First-principles data

Q: What does ωB97M(2)//PBE0-D3(BJ) give for the gas-phase reaction Zn(NMe2)2 + H2S → Zn(NMe2)(SH) + HNMe2 (remark: not checked against measurements)?
A: The 298 K reaction enthalpy is -78.8 kJ mol⁻¹.

Task: estimate the r2SCAN-D4//ωB97X-D3(BJ) result for the ligand-exchange pathway from SiCl(CH₃)₃ + Zn(C₂H₅)₂ to Si(CH₂CH₃)(CH₃)₃ + Zn(C₂H₅)Cl in the gas phase (remark: not checked against measurements).
Answer: ΔHr(T = 298 K) -53.3 kJ mol⁻¹

Q: What does r2SCAN-D4//PBE0-D3(BJ) give for the gas-phase reaction TiH4 + H2S → TiH3(SH) + H2 (remark: not checked against measurements)?
A: The 298 K reaction enthalpy is -153.7 kJ mol⁻¹.

Task: estimate the ωB97M(2)//PBE0-D3(BJ) result for the gas-phase reaction RuCp(dmpd) + NH3 → Ru(dmpd)(NH2) + CpH (dmpd: 2,4-dimethylpentadienyl) (remark: not checked against measurements).
Answer: 298 K reaction enthalpy 266.8 kJ mol⁻¹

Q: What does PBE0-D3(BJ) give for the gas-phase reaction ZnH(OEt) → ZnH(OH) + C2H4 (remark: not checked against measurements)?
A: The 298 K reaction enthalpy is 61.4 kJ mol⁻¹ and the reaction entropy at a temperature of 298 K and a pressure of 1 bar is 140 J/(mol K).

Task: estimate the ωB97M-V//ωB97X-D3(BJ) (ωB97X-V for some structures) result for the gas-phase reaction Ru(tmm)(CO)2 + C6H5OH → RuH(OC6H5)(tmm)(CO)2 (second reactant: a molecular model of a phenolic hydroxyl; surface modeled: an oxidised carbon mask, or a resist; tmm: trimethylenemethane) (remark: not checked against measurements; a species has a lower, rearranged form; a species is a high-lying triplet, not what would really form).
Answer: ΔHr(T = 298 K) 157.6 kJ mol⁻¹, molar Gibbs energy change on reaction at 100 °C and a pressure of 1 bar 211.9 kJ mol⁻¹, molar Gibbs energy change on reaction at 200 °C and a pressure of 1 bar 227.5 kJ mol⁻¹, molar Gibbs energy change on reaction at 300 °C and a pressure of 1 bar 243.0 kJ mol⁻¹ and molar Gibbs energy change on reaction at 400 °C and a pressure of 1 bar 258.3 kJ mol⁻¹

Q: What does ωB97M(2)//PBE0-D3(BJ) give for the gas-phase reaction SbH2(NiPr2) → SbH2(NHiPr) + propene (remark: not checked against measurements)?
A: The 298 K reaction enthalpy is 64.7 kJ mol⁻¹.

Q: What does PBE0-D3(BJ)//ωB97X-D3(BJ) give for the homogeneous gas-phase protolytic reaction between MoF₅ and HI producing MoF₄I and HF (remark: the same calculation in ωB97M-V missed its lab check on transition metals' reaction enthalpies)?
A: The ΔHr(T = 298 K) is -14.3 kJ mol⁻¹.

Q: What does ωB97M-V//PBE0-D3(BJ) give for the gas-phase reaction Sb(NEt2)3 → Sb(NHEt)(NEt2)2 + C2H4 (remark: not checked against measurements)?
A: The 298 K reaction enthalpy is 77.3 kJ mol⁻¹, the ΔG_rxn at 298 K and 1 bar is 26 kJ mol⁻¹, the ΔG_rxn at 500 K and 1 bar is -10 kJ mol⁻¹ and the ΔG_rxn at 700 K and 1 bar is -45 kJ mol⁻¹.

Q: What does RPBE//PBE0-D3(BJ) give for the gas-phase reaction SiH2F2 → SiHF2 + H (remark: not checked against measurements)?
A: The ΔHr(T = 298 K) is 364.8 kJ mol⁻¹.

Q: What does PBE0-D3(BJ)//ωB97X-D3(BJ) give for the gas-phase oxygen transfer Pt(CH3)2(cod) + N2O → PtO(CH3)2(cod) + N2 (cod: 1,5-cyclooctadiene) (remark: the same calculation in ωB97M-V missed its lab check on transition metals' reaction enthalpies; a species has a lower, rearranged form)?
A: The ΔHr(T = 298 K) is 82.2 kJ mol⁻¹.

Q: What does ωB97M-V//ωB97X-D3(BJ) give for the abstraction reaction IrCl(CO)₃ + H → Ir(CO)₃ + HCl in the gas phase (remark: this method missed its lab check on transition metals' reaction enthalpies; strong spin-orbit coupling is left out)?
A: The ΔHr(T = 298 K) is -40.1 kJ mol⁻¹, the molar Gibbs energy change on reaction at 100 °C and a pressure of 1 bar is -57.8 kJ mol⁻¹, the molar Gibbs energy change on reaction at 200 °C and a pressure of 1 bar is -62.6 kJ mol⁻¹, the molar Gibbs energy change on reaction at 300 °C and a pressure of 1 bar is -67.2 kJ mol⁻¹ and the molar Gibbs energy change on reaction at 400 °C and a pressure of 1 bar is -71.6 kJ mol⁻¹.

Task: estimate the ωB97M-V//PBE0-D3(BJ) result for the gas-phase reaction GeCl3(StBu) → GeCl3(SH) + Me2C=CH2 (remark: not checked against measurements).
Answer: 298 K reaction enthalpy 81.9 kJ mol⁻¹, ΔG_rxn at 298 K and 1 bar 25 kJ mol⁻¹, ΔG_rxn at 500 K and 1 bar -15 kJ mol⁻¹ and ΔG_rxn at 700 K and 1 bar -55 kJ mol⁻¹

Task: estimate the PBE0-D3(BJ)//ωB97X-D3(BJ) result for the gas-phase abstraction Ni(EtCp)2 + H → Ni(cyclo[C(CH2CH2)CHCHCHCH])(EtCp) + H2 (remark: the same calculation in ωB97M-V missed its lab check on transition metals' reaction enthalpies).
Answer: ΔHr(T = 298 K) -9.1 kJ mol⁻¹

Q: What does rev-vdW-DF2//PBE0-D3(BJ) give for the gas-phase reaction F2 → 2 F (remark: not checked against measurements)?
A: The ΔHr(T = 298 K) is 219.6 kJ mol⁻¹.

Task: estimate the r2SCAN-D4//PBE0-D3(BJ) result for the gas-phase reaction BCl2(NEt2) → BCl2(NHEt) + C2H4 (remark: not checked against measurements).
Answer: 298 K reaction enthalpy 81.7 kJ mol⁻¹

Task: estimate the CCSD(T)//ωB97X-D3(BJ) result for the gas-phase ligand exchange ZrF4 + SiH3N(CH3)2 → Zr(N(CH3)2)F3 + SiH3F (remark: not checked against measurements).
Answer: ΔHr(T = 298 K) 15.1 kJ mol⁻¹

Q: What does r2SCAN-D4//PBE0-D3(BJ) give for the gas-phase reaction Ta(OEt)5 + SiH4 → TaH(OEt)4 + SiH3(OEt) (remark: not checked against measurements)?
A: The 298 K reaction enthalpy is 52.9 kJ mol⁻¹.

Task: estimate the PBE0-D3(BJ) result for the gas-phase reaction CH3CH(CH3)NCHCHNC(CH2)CH3 → CH3C(CH2)NCHCHNC(CH3)CH3 + H (remark: not checked against measurements).
Answer: ΔHr(T = 298 K) 294.6 kJ mol⁻¹ and entropy change on reaction at a temperature of 298 K and a pressure of 1 bar 115 J/(mol K)

Task: estimate the PBE0-D3(BJ) result for the gas-phase reaction Si(NMe2)3(OEt) → Si(NMe2)3(OH) + C2H4 (remark: not checked against measurements).
Answer: 298 K reaction enthalpy 71.5 kJ mol⁻¹ and reaction entropy at a temperature of 298 K and a pressure of 1 bar 171 J/(mol K)

Task: estimate the r2SCAN-D4//ωB97X-D3(BJ) result for the gas-phase ligand exchange AlCl3 + BH3 → AlHCl2 + BH2Cl (remark: not checked against measurements).
Answer: ΔHr(T = 298 K) 46.1 kJ mol⁻¹

Task: estimate the optB88-vdW//PBE0-D3(BJ) result for the gas-phase reaction BHI2 → BHI + I (remark: not checked against measurements).
Answer: ΔHr(T = 298 K) 333.1 kJ mol⁻¹

Task: estimate the r2SCAN-D4//ωB97X-D3(BJ) result for the gas-phase ligand exchange Cu(iPr-amd) + AlH(CH3)2 → CuH + Al(iPr-amd)(CH3)2 (iPr-amd: N,N'-diisopropylacetamidinate) (remark: not checked against measurements).
Answer: ΔHr(T = 298 K) -151.6 kJ mol⁻¹

Q: What does PBE0-D3(BJ)//ωB97X-D3(BJ) give for the gas-phase oxidative-addition pathway from CuCl + H₂ to CuH₂Cl (remark: the same calculation in ωB97M-V missed its lab check on transition metals' reaction enthalpies; a species has a lower, rearranged form; a species is a high-lying triplet, not what would really form)?
A: The ΔHr(T = 298 K) is 234.1 kJ mol⁻¹.